Computed values

formula  symmetry  case  method  result
Zn₂Si  Fm-3m  -  OFR2  electronic DOS in a window of about ±0.2 eV centered on the Fermi energy 0.206 states/eV per atom; average vF 10.03 10⁵ m/s
RhPdZnGa  F-43m  -  WC  electronic DOS in a window of about ±0.2 eV centered on the Fermi energy 0.469 states/eV per atom; average vF 5.055 10⁵ m/s
ordered Sn₀.₂₅Ge₀.₇₅  P-4m2  -  OFR2  electronic DOS in a window of about ±0.2 eV centered on the Fermi energy 0.037 states/eV per atom
HfPtCu₂  P4/mmm  -  DFT (PBEsol)  electronic DOS in a window of about ±0.2 eV centered on the Fermi energy 0.910 states/eV per atom; average vF 3.200 10⁵ m/s; arithmetic mean of the Voigt and Reuss shear moduli 32.90 GPa; E_Hill 92.85 GPa; C11 226.6 GPa; C12 194.0 GPa
MnP-type nickel monosilicide  Pnma  under uniaxial strain of +2.25% in the [010] direction, other dimensions fixed  HSE06 hybrid DFT  electronic DOS in a window of about ±0.2 eV centered on the Fermi energy 0.179 states/eV per atom; energy relative to the unstrained structure 4.985 meV atom⁻¹; uniaxial tensile stress (negative in compression) 5.680 GPa
NbTa₂W₃  P4/mmm  -  r2SCAN meta-GGA  electronic DOS in a window of about ±0.2 eV centered on the Fermi energy 0.736 states/eV per atom; unscreened plasma energy averaged over polarisation directions 7.773 eV; basal-plane Drude plasma energy ħω_p 7.966 eV; ħω_p,c 7.372 eV; product of resistivity and electron mean free path, averaged over directions 6.595 10⁻¹⁶ Ω m²; ρλ perpendicular to the c-axis 6.315 10⁻¹⁶ Ω m²
PtCu  P4mm  -  vdW-DF  electronic DOS in a window of about ±0.2 eV centered on the Fermi energy 0.849 states/eV per atom
Ti₃Pb  P6₃/mmc  -  HSE06 hybrid DFT  electronic DOS in a window of about ±0.2 eV centered on the Fermi energy 0.821 states/eV per atom
Ti₂MoNbC₄  P4mm  -  HISS  electronic DOS in a window of about ±0.2 eV centered on the Fermi energy 0.233 states/eV per atom
TaGaP  P4/nmm  cell parameters taken from TaSiP  r²SCAN+SOC  electronic DOS in a window of about ±0.2 eV centered on the Fermi energy 0.333 states/eV per atom
VPd₆In  P4/mmm  -  optB88-vdW  electronic DOS in a window of about ±0.2 eV centered on the Fermi energy 0.588 states/eV per atom; spin polarisation near the Fermi level 54.49 %; largest local magnetic moment (spin contribution) 1.039 Bohr magnetons
Ca₂Ir₂AlSi  P4mm  -  HSE06 hybrid DFT  electronic DOS in a window of about ±0.2 eV centered on the Fermi energy 0.376 states/eV per atom
In₂AgSn₂  P3m1  -  SCAN+rVV10  electronic DOS in a window of about ±0.2 eV centered on the Fermi energy 0.462 states/eV per atom
HfTiSi  I4/mmm  -  DFT (PBEsol)  electronic DOS in a window of about ±0.2 eV centered on the Fermi energy 0.845 states/eV per atom; arithmetic mean of the Voigt and Reuss shear moduli 71.86 GPa; E_Hill 185.0 GPa; C11 188.2 GPa; C12 143.0 GPa; C13 83.86 GPa
Nb3V2Cr  Cmmm  +2.4% biaxial strain in the (001) plane  DFT (PBEsol)  electronic DOS in a window of about ±0.2 eV centered on the Fermi energy 1.464 states/eV per atom; energy relative to the unstrained structure 12.95 meV atom⁻¹; mean in-plane normal stress in the tension-positive convention 5.455 GPa
Ru₂TaNbN₄  P3m1  -  v2-sregTM  electronic DOS in a window of about ±0.2 eV centered on the Fermi energy 0.462 states/eV per atom